Simulation summary

Si(100)-(2×1), with one OH and one H on each dimer, and every OH on the same side of the row, recoil ejection of H from the surface, kick along the outward normal to the H atom, which has 1 H-Si bond to the surface and lies 0.64 Å below the highest atom, 1.18 nm² cell at 0 K by r2SCAN (remark: this method missed its lab check on differences between elements' cohesive energies) → energy required to fully detach neutral H without re-optimisation of any atomic positions 3.49 eV
fluorinated monoclinic-HfO2(001) slab with 7.6 bridging F atoms/nm², recoil ejection of Hf from the surface, kick 50° from the outward normal at a random open azimuth to the Hf atom, which has 4 Hf-O and 2 Hf-F bonds to the surface and lies 1.13 Å below the highest atom, 1.06 nm² cell at 0 K by r2SCAN (remark: not checked against measurements) → energy required to fully detach neutral Hf without re-optimisation of any atomic positions 25.41 eV
initially clean Mo(110) with 7.2 N atoms added per nm², recoil ejection of N from the surface, nitrogen at the very top of the slab, attached through 3 N–Mo bonds, recoiling perpendicularly outward, 0 K, 0.84 nm² cell by r²SCAN+rVV10 on r²SCAN geometries (remark: the same calculation in r2SCAN missed its lab check on differences between elements' cohesive energies) → energy required to fully detach neutral N without re-optimisation of any atomic positions 6.49 eV